Computed values

[r2SCAN+rVV10] GeSb4Se4 (P-3m1), Bi substituting for Ge, site fraction 1/4: lattice constant a = 4.132 Å, lattice constant c = 16.63 Å, mean distance from the doped site to its 6 nearest neighbours = 2.944 Å, change in volume per atom = 0.854 %
[r2SCAN meta-GGA] V6AlSn (Pm-3), In substituting for Al, 1 in 4: lattice constant a = 4.885 Å, mean distance from the doped site to its 12 nearest neighbours = 2.831 Å, change in volume per atom = 1.482 %
[r2SCAN meta-GGA] ordered Ga0.375Al0.625As0.875Sb0.125 (Cm), Sn substituting for Ga (site 2 of 3), site fraction 1/6: lattice constant a = 13.49 Å, lattice constant b = 4.115 Å, lattice constant c = 14.09 Å, mean distance from the doped site to its 4 nearest neighbours = 2.657 Å, change in volume per atom = 2.038 %
[r2SCAN meta-GGA] ordered In0.75Ga0.25P0.5Sb0.5 (P1), Si substituting for Ga, site fraction 1/4: lattice constant a = 4.362 Å, lattice constant b = 7.480 Å, lattice constant c = 7.456 Å, mean distance from the doped site to its 4 nearest neighbours = 2.503 Å, change in volume per atom = -0.165 %
[r2SCAN meta-GGA] CGeSiSn (Cm), Al substituting for Ge (site 1 of 3), site fraction 1/6: lattice constant a = 18.80 Å, lattice constant b = 3.708 Å, lattice constant c = 6.546 Å, mean distance from the doped site to its 4 nearest neighbours = 2.464 Å, change in volume per atom = 0.460 %
[DFT (PBEsol)] AlCo2Si (P4/mmm): lattice constant a = 2.681 Å, lattice constant c = 6.044 Å, density = 6.612 g/cm³, mean distance to the nearest neighbour = 2.380 Å, shortest distance between two atoms = 2.332 Å
[r2SCAN meta-GGA] Se4V5 (I4/m): lattice constant a = 9.264 Å, lattice constant c = 3.341 Å
[r2SCAN meta-GGA] Ca2HgSn (Fm-3m): lattice constant a = 7.648 Å
[DFT (PBEsol)] Ga2PAs, (0001) film, about 13 Å thick: lattice constant a = 3.916 Å, mean distance to the nearest neighbour = 2.403 Å, height between the outermost atoms = 10.65 Å
[r2SCAN meta-GGA] Se2TeZn3 (Imm2), I substituting for Se, site fraction 1/10: lattice constant a = 4.194 Å, lattice constant b = 12.43 Å, lattice constant c = 5.869 Å, mean distance from the doped site to its 4 nearest neighbours = 2.847 Å, change in volume per atom = 3.719 %
[HSE06 hybrid DFT] Bi2F8Zn (C2/m), Cl substituting for F (next to 1 Bi and 1 Zn), site fraction 1/32 (remark: doubtful: two programs disagree under PBEsol): lattice constant a = 10.06 Å, lattice constant c = 4.881 Å, change in volume per atom = 1.801 %
[r2SCAN meta-GGA] ScAgZrSe4 (Imma): lattice constant a = 7.924 Å, lattice constant b = 7.958 Å, lattice constant c = 11.23 Å